First-principles data

Calculations on Mn_Sn in rutile tin dioxide (charge +1, spin 2, about C2v symmetry, nucleus: Sn with 6 O at 2.05 to 2.11 Å, 3.7 Å from the atom with the most spin, mean of 4 alike) with DD-PBE0 on HSE06 geometries (remark: the isotropic part lacks core polarization) yield an isotropic ¹¹⁹Sn hyperfine coupling a of -12.9 MHz and an axial ¹¹⁹Sn hyperfine coupling b (A∥ = a + 2b) of -0.63 MHz.